First-principles data

Q: What does PBE give for ZrGeSi4N8 in Pm, #6 (remark: doubtful: it includes the strain energy of another functional's geometry)?
A: The formation energy referenced to the P21/m phases of GeSi2N4 and ZrSi2N4 is 34.44 meV/atom.